Simulation summary

- Ta5Ru3 in R-3m, no. 166, spin-orbit: if heavy: the Boltzmann equation for a metal (r2SCAN, scaled by Ziman's formula, with PBEsol's spin-orbit correction) Ziman resistivity ρ_e-ph at T = 77 K (r²SCAN plus SOC correction, if any) 3.90 micro-ohm cm